DFT results

When F<sub>O</sub> in orthorhombic perovskite PbZrO<sub>3</sub> (No. 55) (Wyckoff 4g, CN = 2 (Zr) + 1 (Pb), ⟨d⟩ = 2.21 Å) is calculated with r2SCAN meta-GGA (remark: this charge state isn't settled), the distance from the F atom to its nearest neighbour, Zr (charge -3) is 2.25 Å and the displacement of the F atom from the lattice site (charge -3) is 1.08 Å.